Simulation summary

LuAuSi in P-6m2, +0.75% [0001] uniaxial strain by r2SCAN+D4 => electronic density of states near the Fermi level (within about 0.2 eV) 0.239 states/eV per atom
Sc4S3 in Cmmm, +2.25% shear strain between [010] and [100] by GGA-PBEsol => electronic density of states near the Fermi level (within about 0.2 eV) 0.465 states/eV per atom, E_strained − E_unstrained 1.144 meV atom⁻¹, τ 0.877 GPa
Sn3ZnS4 in Pm-3m by LDA+SOC => electronic density of states near the Fermi level (within about 0.2 eV) 0.215 states/eV per atom
LaCoPtSi2 in P4/nmm, constrained to the LaIrPtSi2 lattice by GGA-PBEsol => electronic density of states near the Fermi level (within about 0.2 eV) 0.558 states/eV per atom, spin polarization ratio near the Fermi energy 15.13 %, GH 55.79 GPa, VRH Young's modulus 144.8 GPa, c11 207.4 GPa, c12 64.32 GPa
LiCo2Si in Fm-3m by PBEsol+SOC => electronic density of states near the Fermi level (within about 0.2 eV) 0.600 states/eV per atom
CsCl-type AgLi in Pm-3m, on the lattice of AgZn by r²SCAN => electronic density of states near the Fermi level (within about 0.2 eV) 0.284 states/eV per atom, ⟨vF⟩ 10.61 10⁵ m/s
Nb5WCo4 in P4/mmm, -0.75% [001] uniaxial strain by r²SCAN => electronic density of states near the Fermi level (within about 0.2 eV) 1.017 states/eV per atom, E_strained − E_unstrained 0.566 meV atom⁻¹, uniaxial stress σ (positive in tension) -2.048 GPa
Y5N in R-3m by LDA => electronic density of states near the Fermi level (within about 0.2 eV) 1.079 states/eV per atom
SrMgAg2Ga2 in P-3m1 by HSE => electronic density of states near the Fermi level (within about 0.2 eV) 0.322 states/eV per atom
SnRe2S5Te in P3m1 by LDA (VWN) => electronic density of states near the Fermi level (within about 0.2 eV) 0.626 states/eV per atom
V2S3 (vanadium(III) sulfide) in R-3c by r²SCAN => electronic density of states near the Fermi level (within about 0.2 eV) 0.617 states/eV per atom
Sr3In2SnGe in Imm2 by GGA-PBEsol => electronic density of states near the Fermi level (within about 0.2 eV) 0.307 states/eV per atom
Cd3Sn2Se2Te3 in C2/m, +0.75% biaxial strain in the (001) plane by r²SCAN => electronic density of states near the Fermi level (within about 0.2 eV) 0.072 states/eV per atom, E_strained − E_unstrained 0.737 meV atom⁻¹, mean in-plane stress σ∥ (positive = tensile) 0.561 GPa
BaCu2Bi4 in Cmmm, under biaxial strain of -0.8% in the (010) plane by rev-vdW-DF2 => electronic density of states near the Fermi level (within about 0.2 eV) 0.510 states/eV per atom, E_strained − E_unstrained 1.016 meV atom⁻¹, mean in-plane stress σ∥ (positive = tensile) -0.694 GPa
Pt3AgCu4 in Pmm2 by rVV10 => electronic density of states near the Fermi level (within about 0.2 eV) 0.495 states/eV per atom
Ru3PtAl4 in R-3m by vdW-DF-cx => electronic density of states near the Fermi level (within about 0.2 eV) 0.372 states/eV per atom
NiAs-type IrSn in P63/mmc, at 3 GPa by GGA-PBEsol => electronic density of states near the Fermi level (within about 0.2 eV) 0.381 states/eV per atom, ⟨vF⟩ 7.977 10⁵ m/s
In2GaS in Cmcm, biaxially strained by -3% in the (010) plane, cell otherwise fixed by HSE => electronic density of states near the Fermi level (within about 0.2 eV) 0.270 states/eV per atom, mean in-plane stress σ∥ (positive = tensile) -4.096 GPa
SnSeS in P2/m by r²SCAN => electronic density of states near the Fermi level (within about 0.2 eV) 0.095 states/eV per atom
CsPo in Fm-3m by r²SCAN => electronic density of states near the Fermi level (within about 0.2 eV) 3.765 states/eV per atom, ⟨vF⟩ 1.312 10⁵ m/s, relative total energy (Pbam phase taken as zero) 513.7 meV atom⁻¹
ordered MgHf0.5Zr0.5RhGa in P-4m2 by GGA-PBEsol => electronic density of states near the Fermi level (within about 0.2 eV) 0.542 states/eV per atom
Ga3P2As in Immm by rSCAN => electronic density of states near the Fermi level (within about 0.2 eV) 0.496 states/eV per atom
Pt2In3 in P-3m1 by SCAN => electronic density of states near the Fermi level (within about 0.2 eV) 0.205 states/eV per atom
V2CAs2 in R-3m, under biaxial strain of +0.75% in the (0001) plane by r2SCAN+D3(BJ) (remark: doubtful: the average over energy may be far from the value at the Fermi level itself, and can even change the other way) => electronic density of states near the Fermi level (within about 0.2 eV) 0.612 states/eV per atom